Computed values

## In2Ga2Al2AsSb5 [P1, triclinic]
r²SCAN results
cell volume per atom: 29.9 Å³/atom

## CaY2Cu [P4/mmm, tetragonal]
PET-OMAD-S (machine-learned potential) results
cell volume per atom: 27.4 Å³/atom

## Hf2Co7NiGa6 [Fmm2, orthorhombic]
r²SCAN results
cell volume per atom: 12.4 Å³/atom

## Ti3AuAl2 [Cmmm]
r²SCAN+SOC results
cell volume per atom: 16.0 Å³/atom

## CaAu3Zn3 [P63/m]
GGA-PBEsol results
cell volume per atom: 17.8 Å³/atom

## MgTaN2 [I41/amd, tetragonal]
MACE-MPA-0 (machine-learned potential) results
cell volume per atom: 10.3 Å³/atom

## TiCo2Al5 [P2/m, monoclinic]
HISS results
cell volume per atom: 13.5 Å³/atom

## K2LaBiSe4 [P2/m, monoclinic]
SevenNet-0 (machine-learned potential) results
cell volume per atom: 32.3 Å³/atom

## In3Ga4P2As5 [Cm, monoclinic]
r²SCAN results
cell volume per atom: 24.3 Å³/atom

## CsRbSn4Br10 [I422, tetragonal]
HSE results
cell volume per atom: 35.9 Å³/atom

## Mg2Cd2S3Te [P3m1]
PET-OMat-S (machine-learned potential) results
cell volume per atom: 27.0 Å³/atom

## HfTaSb2 [P21, monoclinic]
HISS results
cell volume per atom: 20.5 Å³/atom

## Y4PoTe3 [Pm-3m, cubic]
rev-vdW-DF2 results
cell volume per atom: 29.8 Å³/atom

## LaAg2Al2 [Fmmm, orthorhombic]
HSE results
cell volume per atom: 21.7 Å³/atom

## Sr3Au4Al2 [C2/m, monoclinic]
PET-OMAD-S (machine-learned potential) results
cell volume per atom: 24.0 Å³/atom

## Ga3AlSeTe5 [Cm, monoclinic]
PET-OMAD-S (machine-learned potential) results
cell volume per atom: 29.7 Å³/atom